DFT results

At the N12 level, strontium nitride (Sr3N2) (space group R-3c) (remark: doubtful: the gap is so narrow that the bands may be crossed or inverted) shows a calculated direct band gap of 0.186 eV. According to HSE06, triclinic CaGe2O5 (-0.75% biaxial strain parallel to (001)) has a calculated direct band gap of 4.753 eV, a strain energy E_s of 1.279 meV/atom and a mean in-plane normal stress in the tension-positive convention of -2.044 GPa. According to HSE06, Ag2HgSiSTe3 (space group Cm) has a calculated direct band gap of 1.121 eV and a direction-averaged hole mass m_h (harmonic mean) of 0.257 mₑ. According to PBEsol, ordered Zr0.75Ti0.25O2 (space group I-42m) (+1.6% biaxial strain parallel to (001), zero out-of-plane strain) has a calculated direct band gap of 3.358 eV. At the TM level, Ruddlesden-Popper Ba4Zr3S10 (space group I4/mmm) (uniaxial strain ε = +1.5% along [110]) shows a calculated direct band gap of 0.839 eV. At the r2SCAN level, Bi2TeO6 (space group Cmce) (-2% biaxial strain in the (100) plane) shows a calculated direct band gap of 2.101 eV. At the evGW0@r2SCAN level, ordered Na0.5Li0.5ScS2 (space group P3m1) shows a calculated direct band gap of 4.442 eV. At the HSE06 level, Sn3Cl2Br4 (space group P-3m1) shows a calculated direct band gap of 2.979 eV and a median energy of optical excitations of 6.045 eV. At the DD-PBE0 level, Ca2MgS3 (space group P-3m1) shows a calculated direct band gap of 4.680 eV. At the r2SCAN level, PbTaNO2 (space group P4/mmm) shows a calculated direct band gap of 0.877 eV. According to HSE06, ordered Mg0.25Cd0.75Se0.75Te0.25 (space group P3m1) (constrained to the MgZn3Se3Te lattice) has a calculated direct band gap of 1.430 eV. According to vdW-DF, ordered PbS0.5Te0.5 (space group R3m) (+0.5% biaxial strain parallel to (0001)) has a calculated direct band gap of 0.772 eV. At the HSE06 level, CaH2S2 (space group P-3m1) shows a calculated direct band gap of 5.043 eV. At the LC-ωPBE level, PF3 (space group Ama2) (+1.5% biaxial strain in the (100) plane, other dimensions held) shows a calculated direct band gap of 13.43 eV. At the HSE12 level, XeC2O4F2 (space group C2/m) (-1.5% biaxial strain in the (100) plane) shows a calculated direct band gap of 5.399 eV. According to PBEsol, double perovskite Cs2NaScCl6 has a calculated direct band gap of 3.968 eV. At the TPSS level, BaPbSn2O6 (space group Pmm2) shows a calculated direct band gap of 1.996 eV. At the GW (G0W0 from HSE06) level, Cs5AgO2Te (space group P4/mmm) shows a calculated direct band gap of 2.502 eV. At the HSE06@PBE level, defect pyrochlore TlTaO3 shows a calculated direct band gap of 2.068 eV. According to MGGAC, KLiTeBr4Cl2 (space group C2) has a calculated direct band gap of 3.127 eV. At the PBEsol level, Rb2GeClBr5 (space group I4mm) (+2.4% biaxial strain parallel to (001)) shows a calculated direct band gap of 0.822 eV. According to HSE12, α-GeTe (sheared by +1.5% between the [1-100] and [11-20] axes) has a calculated direct band gap of 1.128 eV. At the M06-SX level, BaSe2Te (space group P-421m) shows a calculated direct band gap of 2.226 eV. At the HSE06+D3 level, C6H2Ga2Cl2O4 (space group P-1) (+1.6% uniaxial strain along [100]) shows a calculated direct band gap of 2.326 eV, a strain energy E_s of -0.009 meV/atom and a uniaxial tensile stress (negative in compression) of -0.033 GPa.